Computed values

compound & symmetry & functional & result \\
\hline
Al$_{3}$CaO$_{16}$RbSi$_{5}$ & P3 & r2SCAN+rVV10 & theoretical density 2.79 g cm⁻³; decomposition energy ΔE$_{d}$ (compound minus competing phases) 48 meV per atom; cohesive energy E$_{c}$ 6.37 eV/atom \\
NaLaS2 & R-3m & DFT (r2SCAN) & theoretical density 3.67 g cm⁻³; cohesive energy E$_{c}$ 4.86 eV/atom \\
Rb4SrCl6 & R-3c & r2SCAN+rVV10 & theoretical density 2.94 g cm⁻³; decomposition energy ΔE$_{d}$ (compound minus competing phases) 18 meV per atom; cohesive energy E$_{c}$ 3.64 eV/atom \\
ZnRe2N4 & Pnnm & DFT (r2SCAN) & theoretical density 10.82 g cm⁻³; decomposition energy ΔE$_{d}$ (compound minus competing phases) -81 meV per atom; cohesive energy E$_{c}$ 5.28 eV/atom \\
Zn$_{11}$Zr & I4$_{1}$/amd & DFT (r2SCAN) & theoretical density 7.64 g cm⁻³; decomposition energy ΔE$_{d}$ (compound minus competing phases) 45 meV per atom; cohesive energy E$_{c}$ 1.94 eV/atom; density of states at the Fermi level 0.23 per eV per atom \\
Ca$_{3}$Ni$_{2}$ & R$\bar{3}$ & DFT (r2SCAN) & theoretical density 3.21 g cm⁻³; cohesive energy E$_{c}$ 3.13 eV/atom; density of states at the Fermi level 0.47 per eV per atom \\
LuAcS3 & Pnma & r2SCAN+rVV10 & theoretical density 6.99 g cm⁻³ \\
B$_{2}$TaW & C2/m & DFT (PBEsol) & theoretical density 15.06 g cm⁻³; decomposition energy ΔE$_{d}$ (compound minus competing phases) 8 meV per atom; density of states at the Fermi level 0.37 per eV per atom \\